DFT results

Si on Ga's site with added H near the interface of Si3N4 on the polar faces of GaN (0.8 Å into the GaN from interface 1, the Ga face, (0001), of GaN against Si3N4) was studied in DFT-r2SCAN (remark: one site in one model; not checked against measurements), where its energy to release H into an interstitial site 4.9 Å into GaN, Fermi level at the GaN conduction-band minimum equals 1.61 eV.